Crystal	Symmetry	System	Functional	Remark	Result
Mo3TaGe4Si4	Pm, No. 6	point defect Vac_Si^0 (next to 2 Ge, 2 Mo, 2 Si and 2 Ta), 24-atom cell	DFT (PBEsol)	-	density of states within about 0.4 eV of the Fermi energy 0.415 states/eV per atom
CuAl5	P-3m1	Mn substituting for Cu, 1 in 4	rev-vdW-DF2	-	density of states within about 0.4 eV of the Fermi energy 0.436 states/eV per atom; spin polarization near the Fermi level -5.75 %; cell spin magnetic moment 2.371 μ_B; maximum atom-resolved spin moment 2.459 μ_B
AgGa2Al5	C2/m	-	DFT-LDA	-	density of states within about 0.4 eV of the Fermi energy 0.356 states/eV per atom
Ta2CuSb3	P-4m2, No. 115	-	optB86b-vdW	-	density of states within about 0.4 eV of the Fermi energy 0.530 states/eV per atom
B2 cobalt monosilicide	-	-	DFT-LDA	-	density of states within about 0.4 eV of the Fermi energy 0.882 states/eV per atom; maximum atom-resolved spin moment 0.001 μ_B; spin polarization near the Fermi level -6.99 %
BiPd5Mn	P4/mmm, No. 123	point defect Mn_Pd^0 (10-fold site), 28-atom cell	r2SCAN meta-GGA	-	density of states within about 0.4 eV of the Fermi energy 0.359 states/eV per atom; spin polarization near the Fermi level 2.68 %; cell spin magnetic moment 23.46 μ_B; maximum atom-resolved spin moment 4.176 μ_B
TaNbC2	P-1	-	DFT (PBEsol)	-	density of states within about 0.4 eV of the Fermi energy 0.336 states/eV per atom
Co7Fe3	P-6m2, No. 187	-	DFT (PBEsol)	doubtful	density of states within about 0.4 eV of the Fermi energy 1.405 states/eV per atom; spin polarization near the Fermi level -7.43 %; maximum atom-resolved spin moment 1.618 μ_B
CuNiNb6	I4/mmm, No. 139	point defect Vac_Nb^0 (next to 2 Cu, 10 Nb and 2 Ni), 32-atom cell	r2SCAN meta-GGA	-	density of states within about 0.4 eV of the Fermi energy 0.929 states/eV per atom
ZrHfAs2S2	C2, No. 5	point defect Zr_Hf^0, 30-atom cell	r²SCAN+D3(BJ)-ATM	-	density of states within about 0.4 eV of the Fermi energy 0.165 states/eV per atom
ZrHf2C2N	P3m1, No. 156	point defect Mo_Hf (next to 3 C and 3 N), 1 in 8	r2SCAN meta-GGA	-	density of states within about 0.4 eV of the Fermi energy 0.243 states/eV per atom
LaZnSi	Cmcm	-	HSE06 hybrid DFT	-	density of states within about 0.4 eV of the Fermi energy 0.510 states/eV per atom